Computed values

Calculations on an individual F atom on the (100) surface of Cu with transition-state theory on PBEsol with r2SCAN+rVV10's prefactor (remark: the same calculation in r2SCAN+rVV10 missed its lab check on barriers; only a scale, as the barrier is under 3 kT) yield a hop frequency per pathway in the easiest direction at 25 °C of 5.5e+11 s⁻¹, a hop frequency per pathway in the easiest direction at 100 °C of 7.3e+11 s⁻¹, a hop frequency per pathway in the easiest direction at 250 °C of 1e+12 s⁻¹ and a hop frequency per pathway in the easiest direction at 400 °C of 1.2e+12 s⁻¹.